r2SCAN meta-GGA gives HfZrTi2N4 (space group P2/m) (2 + 2 superlattice) a mean distance from Hf to its 6 nearest neighbours of 2.212 Å and a mean distance from Zr to its 6 nearest neighbours of 2.234 Å. DFT (PBE) predicts that HfTiZr2N4 (space group Cm) (1 + 1 superlattice) has a mean distance from Hf to its 6 nearest neighbours of 2.251 Å and a mean distance from Ti to its 6 nearest neighbours of 2.223 Å. DFT (PBE) predicts that HfTiSi2O8 (space group Cmmm) (2 + 2 superlattice) has a mean distance from Hf to its 6 nearest neighbours of 2.067 Å.